DFT results

According to r2SCAN+rVV10, Ti₆O(0001) (P-31c) on RuAl(111) (Pm-3m) has a work per unit area to separate the interface into two free surfaces of 6.13 J/m2, a minimum atom–atom distance between film and substrate of 2.36 angstrom and a contact potential of 0.45 eV.

At the r2SCAN+rVV10 level, WSe₂(0001) (P6₃/mmc) on MoS₂(0001) (R3m) shows a work per unit area to separate the interface into two free surfaces of 0.36 J/m2, a minimum atom–atom distance between film and substrate of 3.65 angstrom and an interfacial dipole of -0.12 eV.

According to r2SCAN+rVV10, TiAl(001) (P4/mmm) on PtSi(011) (Pnma) has a work per unit area to separate the interface into two free surfaces of 3.81 J/m2, a minimum atom–atom distance between film and substrate of 2.39 angstrom and a contact potential of -0.30 eV.

According to r2SCAN+rVV10, V-ended aluminium diboride-structured VB₂(0001) covered by Al(001) has a reversible work per unit area to separate the interface into two free surfaces of 4.23 J/m2, a min(W_sep, 2γ_metal) of 2.39 J/m2, a Young's contact angle of 0 ° and an interfacial distance of 2.03 angstrom.

At the r2SCAN+rVV10 level, AuSn(0001) (P6₃/mmc) on Ag(111) (Fm-3m) shows a work per unit area to separate the interface into two free surfaces of 1.43 J/m2, a minimum atom–atom distance between film and substrate of 2.63 angstrom and a contact potential of -0.35 eV.

According to r2SCAN+rVV10, Cu₂ZnGeTe₄(001) (I-4) on IrAs₃(100) (Im-3) has a work per unit area to separate the interface into two free surfaces of 1.23 J/m2 and a minimum atom–atom distance between film and substrate of 2.43 angstrom.

At the r2SCAN+rVV10 level, I4/m Hf5Te4(100) on P21/m HfSe3(001) (remark: this method failed a lab check: work of separation) shows a work per unit area to separate the interface into two free surfaces of 0.67 J/m2.

According to r2SCAN+rVV10, Ta₂N(0001) (P-31m) on InSe(0001) (R3m) (remark: this method failed a lab check: work of separation) has a work per unit area to separate the interface into two free surfaces of 2.14 J/m2.